Q: What does rev-vdW-DF2 give for Co(CH3N(CH3)CH2CHN(CH3)CH3)Cl adsorbed on Co(0001)?
A: The shortest bond from adsorbate Co to surface Co is 2.20 Å, the shortest bond from adsorbate N to surface Co is 2.10 Å, the shortest bond from adsorbate C to surface Co is 2.04 Å, the shortest bond from adsorbate H to surface Co is 1.82 Å, the shortest bond from adsorbate Cl to surface Co is 2.35 Å and the longest C-N bond length within the adsorbate is 1.50 Å.